## Sc3Au (Pnma)
r²SCAN results
−ε$_1$/ε$_2$ at 633 nm: 0.16
solar energy absorption of an opaque layer: 47 %
luminous transmittance T$_{lum}$ for a 10 nm thin film: 31 %
hyperbolic bandwidth: 0.00 eV
mean ε2 over 800–2500 nm (interband only, no Drude term): 30

## Y$_3$Ni$_2$Ge$_2$ (Immm, #71)
r²SCAN results
remark: metallic, and in good metals electrons carry most of the heat
ratio of bulk to shear moduli (K/G): 2.21
longitudinal speed of sound: 4.91 km s⁻¹
shear sound velocity: 2.61 km s⁻¹
mean sound velocity v$_m$: 2.92 km s⁻¹
Debye temperature: 317 K
minimal lattice thermal conductivity (k$_{min}$): 0.75 W/(m K)

## C$_7$H$_{13}$BCl$_3$NTi (P2$_1$, #4)
HSE06 results
calculated energy gap: 2.99 eV

## CoIrSe$_6$ (P-1, #2)
r²SCAN results
ε$_2$^inter(0.5 eV): 6.7
ε$_2$^inter(0.75 eV): 11
ε$_2$^inter(1 eV): 14
ε$_2$^inter(1.25 eV): 14
ε$_2$^inter(1.5 eV): 18
ε$_2$^inter(2 eV): 17

## Rb$_2$LiCrBr$_6$ (P-3m1, #164)
r²SCAN+U+rVV10 results
d$_{NN}$(Cr–Br): 2.52 angstrom
d$_{NN}$(Li–Br): 2.65 angstrom
d$_{NN}$(Rb–Br): 3.65 angstrom

## Rb$_4$Pu$_3$O$_{10}$ (P2$_1$/c, #14)
r²SCAN+U results
calculated energy gap: 0.35 eV

## Ti$_6$Pd$_5$Sn (Immm, #71)
r²SCAN results
N(E$_F$) including spin-orbit coupling: 0.85 per eV per atom

## Bi$_2$CuInSe$_5$ (Cmc2$_1$, #36)
r²SCAN+rVV10 results
average Bader charge of Bi: 1.09 e
average Bader charge of Cu: 0.42 e
average Bader charge of In: 1.17 e
average Bader charge of Se: -0.75 e

## Hf2GaSi (P21/m)
r²SCAN results
modulus of rigidity (G): 90.5 GPa
modulus of elasticity in tension: 225 GPa
Poisson's ratio ν: 0.24
ρ$_{calc}$: 10.7 g cm⁻³
bulk modulus (K): 145 GPa
universal anisotropy index (5G_V/G$_R$ + K$_V$/K$_R$ − 6): 0.74

## Rb$_4$CuAuAs$_2$ (C2/m, #12)
r²SCAN+rVV10 shifted to the HSE06 gap results
refractive index at 589 nm for light polarized along b: 2.54
index of refraction at 34° to the a-axis for a wavelength of 589 nm: 3.06
n (λ = 589 nm, E at 33° to c): 3.48

## Ba$_2$RhPd$_3$Bi$_4$ (P-4m2, #115)
r²SCAN+rVV10 results
maximum ρλ over the transport axes: 106 ×10⁻¹⁶ Ω m²

## C12H28B10Si2 (C2/m)
r²SCAN+rVV10 results
d$_{NN}$(C–H): 1.09 angstrom
d$_{NN}$(B–H): 1.18 angstrom
C–C nearest-neighbor distance: 1.21 angstrom
d$_{NN}$(Si–C): 1.85 angstrom